- monoclinic Ag1 Al3 Cu2(110) surface in P2/m, 9.5 Å film: r2SCAN calculated E_gap 0.00 eV
- rhombohedral Ga1 In1 S3 in R32, neutral Li interstitial (Li_i), 30-atom cell: PBEsol maximum atomic displacement in the host lattice 0.337 Å
- C2 K2 Pt1, (11-20) surface slab, about 10 Å thick (on the ordered crystal's own axes), with Na for the outermost K: TPSS electron affinity (EA) 2.77 eV
- triclinic Ge3 Si1 in P1, Al on the Ge site (Al_Ge) (site 1 of 9), 1 in 27: PBE (remark: doubtful: it includes the strain energy of another functional's geometry) substitution energy 0.30 eV
- CdHgSe2 in P3m1, neutral Se vacancy (next to 1 Cd and 3 Hg), 36-atom cell, from the pure elements: PBE formation enthalpy 1.40 eV
- tetragonal Al1 Ga6 In1 N8 in P-42m, C on the N site (C_N) (next to 3 Ga and 1 In), 6.25% C: PBEsol lattice parameter a 4.534 Å, c lattice constant 9.171 Å, doped-site bond distance d_avg, averaged over the 4 nearest neighbours 2.015 Å, relative change in volume per atom 0.639 %
- InLiO in P4/mmm, (110) surface, 8.3 Å film: LDA mean nearest-neighbour (NN) spacing 2.068 Å, separation of the film's two opposite outermost atomic planes 6.753 Å, minimum interatomic distance 1.937 Å
- B2 CoAl, Zn on the Al site (Zn_Al), 25% Zn: PBE lattice parameter a 2.857 Å, doped-site bond distance d_avg, averaged over the 8 nearest neighbours 2.474 Å, relative change in volume per atom 0.477 %
- trigonal As1 Ga3 P2(11-20) surface in P3m1, 3.9 Å film: HSE06@PBE calculated E_gap 2.45 eV
- La2ScAlO6 in R-3: r2SCAN calculated E_gap 4.92 eV
- Pd4SiGe3 in P21/m, Au substituting for Pd (site 2 of 4), 12.5% Au: r2SCAN N(E) within ~0.4 eV of EF 0.295 states/eV per atom
- tetragonal Al1 Cd1 Ga1 S4 in I-4: LAK (remark: doubtful) hole effective mass mh* harmonically averaged over directions 0.583 mₑ